Simulation summary

[PBEsol] IrIn3 in Pnma, (010) surface, d_slab = 12.5 Å: ⟨d_NN⟩ = 2.720 Å, film thickness t from the outermost nuclear positions = 11.32 Å, minimum distance between any two atoms = 2.677 Å
[r²SCAN] PtZn3 in I4/mmm, (100) surface, d_slab = 3.7 Å: ⟨d_NN⟩ = 2.503 Å, film thickness t from the outermost nuclear positions = 3.995 Å, minimum distance between any two atoms = 2.455 Å
[r²SCAN] V10Mn in C2/m, (100) surface, d_slab = 20.6 Å: ⟨d_NN⟩ = 2.468 Å, film thickness t from the outermost nuclear positions = 19.57 Å, minimum distance between any two atoms = 2.300 Å
[PBEsol] Sc3Pt2, (10-10) film, about 12 Å thick, with Ni for the outermost Pt: ⟨d_NN⟩ = 2.615 Å, separation of the outermost nuclei along the surface normal = 10.03 Å, first-neighbor distance from a substitutional site to the film's host atoms = 2.488 Å
[r²SCAN] Y2ZnAl in P4/mmm, (110) surface, 5.0 Å film: ⟨d_NN⟩ = 3.000 Å, film thickness t from the outermost nuclear positions = 2.904 Å, minimum distance between any two atoms = 2.988 Å
[r²SCAN] MoPd3 in I4/mmm, (100) surface, 3.8 Å film: ⟨d_NN⟩ = 2.580 Å, film thickness t from the outermost nuclear positions = 2.570 Å, minimum distance between any two atoms = 2.542 Å
[r²SCAN] ScBiSe3 in P21/m, (100) surface, d_slab = 13.0 Å: ⟨d_NN⟩ = 2.694 Å, film thickness t from the outermost nuclear positions = 12.91 Å, minimum distance between any two atoms = 2.521 Å
[PBEsol] CoNi in P-6m2, (11-20) surface, d_slab = 7.3 Å: ⟨d_NN⟩ = 2.370 Å, film thickness t from the outermost nuclear positions = 5.986 Å, minimum distance between any two atoms = 2.355 Å
[r²SCAN] Ca2PF in Pmmn, (010) surface, d_slab = 10.6 Å: ⟨d_NN⟩ = 2.561 Å, film thickness t from the outermost nuclear positions = 8.778 Å, minimum distance between any two atoms = 2.249 Å
[r²SCAN] Ga5Al7 in C2/m, (100) surface, d_slab = 6.6 Å: ⟨d_NN⟩ = 2.823 Å, film thickness t from the outermost nuclear positions = 5.075 Å, minimum distance between any two atoms = 2.812 Å
[r²SCAN] Y8ZnAl2 in C2/m, (100) surface, d_slab = 8.8 Å: ⟨d_NN⟩ = 2.987 Å, film thickness t from the outermost nuclear positions = 6.843 Å, minimum distance between any two atoms = 2.981 Å
[HSE06] Cd2ZnSeTe2 in Cmc21, (010) surface, d_slab = 11.4 Å: ⟨d_NN⟩ = 2.581 Å, film thickness t from the outermost nuclear positions = 9.500 Å, minimum distance between any two atoms = 2.336 Å
[r²SCAN] ZrIr2 in I41/amd, (001) surface, d_slab = 6.2 Å: ⟨d_NN⟩ = 2.749 Å, film thickness t from the outermost nuclear positions = 3.927 Å, minimum distance between any two atoms = 2.730 Å
[PBEsol] YbCr2Si2 in I4/mmm, (100) surface, d_slab = 7.4 Å (remark: doubtful): ⟨d_NN⟩ = 2.495 Å, film thickness t from the outermost nuclear positions = 6.020 Å, minimum distance between any two atoms = 2.373 Å
[r²SCAN] MgScHf in P4/nmm, (100) surface, d_slab = 9.5 Å: ⟨d_NN⟩ = 3.063 Å, film thickness t from the outermost nuclear positions = 8.441 Å, minimum distance between any two atoms = 2.934 Å
[r²SCAN] Sc5Rh6Ga in Immm, (001) surface, d_slab = 13.3 Å: ⟨d_NN⟩ = 2.658 Å, film thickness t from the outermost nuclear positions = 11.44 Å, minimum distance between any two atoms = 2.574 Å
[r²SCAN+D3(BJ)] Hf4NbS10 in C2/m, free-standing 2D crystal, 2-layer: ⟨d_NN⟩ = 2.518 Å, separation of the outermost nuclei along the surface normal = 8.824 Å, mean interlayer distance = 5.883 Å
[PBEsol] ordered Hf0.5Zr0.5Ag, (110)-oriented slab, ~7 Å thick, outermost Zr replaced by Lu: ⟨d_NN⟩ = 2.803 Å, separation of the outermost nuclei along the surface normal = 4.987 Å, first-neighbor distance from a substitutional site to the film's host atoms = 2.863 Å
[r²SCAN+D3(BJ)] Ta2W3S10 in Cm, free-standing 2D crystal, 2-layer: ⟨d_NN⟩ = 2.414 Å, separation of the outermost nuclei along the surface normal = 9.210 Å, mean interlayer distance = 6.081 Å
[PBEsol] NiCuTe in F-43m, (110) surface, d_slab = 10.2 Å: ⟨d_NN⟩ = 2.444 Å, film thickness t from the outermost nuclear positions = 8.738 Å, minimum distance between any two atoms = 2.376 Å
[r²SCAN] Cd4SnSe5 in I4/mmm, (110) surface, d_slab = 11.4 Å: ⟨d_NN⟩ = 2.772 Å, film thickness t from the outermost nuclear positions = 8.961 Å, minimum distance between any two atoms = 2.749 Å
[r²SCAN] Ca3Cu2O5 in Immm, (010) surface, 5.7 Å film: ⟨d_NN⟩ = 2.037 Å, film thickness t from the outermost nuclear positions = 4.103 Å, minimum distance between any two atoms = 1.866 Å
[r²SCAN] Ca2PtAu in P4/mmm, (110) surface, d_slab = 12.4 Å: ⟨d_NN⟩ = 2.962 Å, film thickness t from the outermost nuclear positions = 10.09 Å, minimum distance between any two atoms = 2.855 Å
[PBEsol] LaAuAs, (11-20)-oriented slab, thickness ≈ 9 Å, indices referred to the ordered cell, Cu substituted for the outermost Au: ⟨d_NN⟩ = 2.624 Å, separation of the outermost nuclei along the surface normal = 6.493 Å, first-neighbor distance from a substitutional site to the film's host atoms = 2.338 Å